Calculated properties

Task: estimate the DFT (PBEsol) result for SnAg4Mg (F-43m) (remark: doubtful).
Answer: density of states within about 0.2 eV of the Fermi level 0.181 states/eV per atom

Task: estimate the DFT (PBEsol) result for PdFeB2 (I-4m2) (lattice fixed to that of FeNiB2).
Answer: density of states within about 0.2 eV of the Fermi level 0.587 states/eV per atom, spin polarisation near the Fermi level -70.76 % and largest spin moment on one atom 0.710 μB

Task: estimate the PW91 result for B2 CoFe.
Answer: density of states within about 0.2 eV of the Fermi level 0.744 states/eV per atom, mean Fermi velocity 3.811 10⁵ m/s, spin polarisation near the Fermi level -58.63 % and largest spin moment on one atom 2.759 μB
Experimentally, CoFe (Pm-3m) has an ordered moment of 3 μB (CuZn type, for Fe, ordered state).

Q: What does r2SCAN meta-GGA give for Ta2ZrN3 (I4/mmm)?
A: The density of states within about 0.2 eV of the Fermi level is 0.355 states/eV per atom.